- β-trisilicon tetranitride, Ge incorporated on the Si sublattice adjacent to an interstitial H atom, charge -1, Cs symmetry, local vibrational mode: the highest of 2, mainly a stretch of N-H: r2SCAN H→D isotope shift of the defect's harmonic vibrational frequency -955.2 1/cm, harmonic isotopic frequency ratio ω_H/ω_D (D substituted for the H atom of the defect) 1.370, isotopic shift in harmonic frequency on replacing ¹⁴N with ¹⁵N at a site 1.01 Å from the defect's H -7.4 1/cm
- α-Al2O3 (R-3c), C on Al's site next to interstitial H, charge +2, C1 symmetry, local vibrational mode: the 2nd highest of 6: r2SCAN (remark: its lab check passed, but had no case like this; may depend on the cell's size and k-points) harmonic isotopic shift Δν relative to ¹²C on ¹³C labeling of the defect's C atom -42.5 1/cm
- 4H-carborundum, P incorporated on the C sublattice adjacent to a C self-interstitial, 4H polytype, charge -1, C1 symmetry, local vibrational mode: the 2nd highest of 2: r2SCAN harmonic isotopic shift Δν relative to ¹²C on ¹³C labeling of the defect's C atom -11.3 1/cm, harmonic isotope shift ν(¹³C) − ν(¹²C) for one C neighbor 1.47 Å from the defect's C -15.0 1/cm
- germanium-I, substitutional In atom adjacent to an interstitial H atom, at the measured lattice, charge 0, Cs symmetry, local vibrational mode: the 2nd highest of 3: r2SCAN (remark: the cell may be too small) H→D isotope shift of the defect's harmonic vibrational frequency -188.7 1/cm, harmonic isotopic frequency ratio ω_H/ω_D (D substituted for the H atom of the defect) 1.376
- wurtzite gallium mononitride, Li incorporated on the Ga sublattice adjacent to an interstitial H atom, charge -1, C3v symmetry, local vibrational mode: the 4th highest of 6, mostly of atoms other than the defect's H and Li, in a phonon gap: r2SCAN (remark: its lab check passed, but had no case like this) H→D isotope shift of the defect's harmonic vibrational frequency -7.6 1/cm, harmonic isotopic frequency ratio ω_H/ω_D (D substituted for the H atom of the defect) 1.016, harmonic frequency shift on replacing the defect's ⁷Li with ⁶Li 3.3 1/cm, isotopic shift in harmonic frequency on replacing ¹⁴N with ¹⁵N at a site 1.01 Å from the defect's H -9.0 1/cm
- InGaZnO4 (P2/m), Mg on Zn's site next to Si on Ga's site, Ga and Zn ordered in rows, charge +1, C1 symmetry, local vibrational mode: the 2nd highest of 4: r2SCAN (remark: its lab check passed, but had no case like this) isotopic shift Δν in the harmonic approximation (³⁰Si relative to ²⁸Si at the Si atom of the defect) -12.4 1/cm
- wurtzite aluminium nitride, interstitial H atom adjacent to a N self-interstitial, charge 0, C1 symmetry, local vibrational mode: the highest of 4, mainly a stretch of N-H: r2SCAN H→D isotope shift of the defect's harmonic vibrational frequency -890.8 1/cm, harmonic isotopic frequency ratio ω_H/ω_D (D substituted for the H atom of the defect) 1.371, Δω_harm (¹⁴N → ¹⁵N at the defect N) -6.8 1/cm
- α-quartz silicon(IV) oxide, C incorporated on the Si sublattice adjacent to Sn incorporated on the Si sublattice, charge 0, C1 symmetry, local vibrational mode: the highest of 5, in a phonon gap: r2SCAN (remark: its lab check passed, but had no case like this; the structure may be metastable in r2SCAN) harmonic isotopic shift Δν relative to ¹²C on ¹³C labeling of the defect's C atom -7.4 1/cm, Δω_harm (¹⁶O → ¹⁸O at a nearby O site) -3.7 1/cm
- monoclinic hafnium dioxide (P2₁/c), In incorporated on the Hf sublattice adjacent to N incorporated on the O sublattice, charge +3, at a 3-fold site of O, C1 symmetry, local vibrational mode: the 2nd highest of 2, an asymmetric O-N-O stretch: r2SCAN (remark: its lab check passed, but had no case like this) Δω_harm (¹⁴N → ¹⁵N at the defect N) -18.4 1/cm
- wurtzite zinc monoxide (P6₃mc), Cu incorporated on the Zn sublattice adjacent to an interstitial H atom, charge 0, Cs symmetry, local vibrational mode: the highest of 4, mainly a stretch of O-H: r2SCAN H→D isotope shift of the defect's harmonic vibrational frequency -894.6 1/cm, harmonic isotopic frequency ratio ω_H/ω_D (D substituted for the H atom of the defect) 1.374, ¹⁶O → ¹⁸O isotope shift of the harmonic frequency for an O atom 0.99 Å from the defect H atom -10.7 1/cm
- zinc-blende SiGe (F-43m), Ga on Si's site next to interstitial H, an ordered alloy, charge 0, Cs symmetry, local vibrational mode: the highest of 4 found about its light atoms, mainly a stretch of Ge-H: r2SCAN (remark: rough, as the stretch pulls hard on its neighbours) H→D isotope shift of the defect's harmonic vibrational frequency -633.8 1/cm, harmonic isotopic frequency ratio ω_H/ω_D (D substituted for the H atom of the defect) 1.409
- cubic cadmium(II) telluride, interstitial H atom, charge +1, C3v symmetry, local vibrational mode: the 2nd highest of 2, a bend or wag of H across its bond to Te, 2-fold degenerate: r2SCAN H→D isotope shift of the defect's harmonic vibrational frequency -87.9 1/cm, harmonic isotopic frequency ratio ω_H/ω_D (D substituted for the H atom of the defect) 1.386
- diamond cubic Si (Fd-3m), Au on Si's site next to interstitial H, charge 0, Cs symmetry, local vibrational mode: the 2nd highest of 2, mainly a stretch of Si-H: r2SCAN (remark: the ground state's spin is unsure; less sure, as it changed much in a smaller cell; rough, as the stretch pulls hard on its neighbours) H→D isotope shift of the defect's harmonic vibrational frequency -282.4 1/cm, harmonic isotopic frequency ratio ω_H/ω_D (D substituted for the H atom of the defect) 1.374, Δω_harm (²⁸Si→³⁰Si, one Si at 1.69 Å from defect H) -1.7 1/cm
- hexagonal boron nitride, B vacancy adjacent to an interstitial H atom, at the measured lattice, charge -1, C2v symmetry, local vibrational mode: the only one, mainly a stretch of N-H: r2SCAN H→D isotope shift of the defect's harmonic vibrational frequency -868.7 1/cm, harmonic isotopic frequency ratio ω_H/ω_D (D substituted for the H atom of the defect) 1.364, isotopic shift in harmonic frequency on replacing ¹⁴N with ¹⁵N at a site 1.02 Å from the defect's H -7.4 1/cm
- cubic indium sesquioxide, Ga incorporated on the In sublattice adjacent to an O self-interstitial, charge +2, C1 symmetry, local vibrational mode: the 2nd highest of 2, an asymmetric O-O-O stretch: r2SCAN (remark: its lab check passed, but had no case like this) ν_harm(¹⁸O) − ν_harm(¹⁶O) for isotopic substitution of the defect O -15.1 1/cm
- 2H-tungsten(IV) selenide, N incorporated on the Se sublattice adjacent to an interstitial H atom, 2H polytype, at the measured lattice, charge 0, C3v symmetry, local vibrational mode: the highest of 5, mainly a stretch of N-H: r2SCAN H→D isotope shift of the defect's harmonic vibrational frequency -928.0 1/cm, harmonic isotopic frequency ratio ω_H/ω_D (D substituted for the H atom of the defect) 1.366, Δω_harm (¹⁴N → ¹⁵N at the defect N) -7.9 1/cm